Calculated properties

r²SCAN+D3(BJ)-ATM gives the (010) face of triclinic CuNbO$_3$ [P$\bar{1}$] (slab thickness = 4.5 Å) a surface energy of 0.79 J m⁻².
r²SCAN+D3(BJ) predicts that Ta substituting for Ge in beta-Ge3N4 [P63/m] (1 in 12) has a total spin magnetic moment of the cell of 0.944 Bohr magnetons and a highest spin moment of any atom of 0.327 Bohr magnetons.